First-principles data

Cu2MgSnSe4 (space group I-42m)
functional: r2SCAN+rVV10
rigidity modulus: 22 GPa
Young's modulus E: 58 GPa

Ni5ZrO4(BO3)2 (space group Pmc21)
functional: r2SCAN+U, with HSE06's ε∞
max. k_t²: 0.8 %
maximum longitudinal piezoelectric voltage coefficient: 20.9 mV m/N
maximum energy harvesting figure of merit e31,f²/ε: 0.3 GPa
max. thickness-shear k²: 0.7 %